Calculated properties

r2SCAN predicts that AlBAs₂ (P4̄m2, #115) (+1% isotropic strain within the (001) plane) (remark: without LO-TO splitting) has a top optical phonon of 605 cm-1.

HSE06 predicts that CoAl₃ (P4/mmm, #123) (remark: without LO-TO splitting) has a top optical phonon of 339 cm-1.

PBEsol gives Cs2AuI (Cmcm) (remark: without LO-TO splitting) a top optical phonon of 83 cm-1.

HISS predicts that Ca₂Os₂Ge₂C (C2/m, #12) (sheared by +3.6% between the [010] and [001] axes) (remark: without LO-TO splitting) has a top optical phonon of 923 cm-1.

SevenNet-l3i5 (machine-learned potential) gives PNbO4 (Cmcm) (remark: doubtful: it relaxed to a cell whose proportions differ from the given one's by over 8%; without LO-TO splitting) a top optical phonon of 1010 cm-1.

PBEsol predicts that Ca₂AuIn₃ (Cm, #8) (remark: without LO-TO splitting) has a top optical phonon of 186 cm-1.

r2SCAN predicts that Mo₃Cr (Pm3̄n, #223) (remark: without LO-TO splitting) has a top optical phonon of 311 cm-1.

r2SCAN gives CsRbTe₂ (Pmc2₁, #26) (-1% isotropic strain within the (001) plane) (remark: without LO-TO splitting) a top optical phonon of 170 cm-1.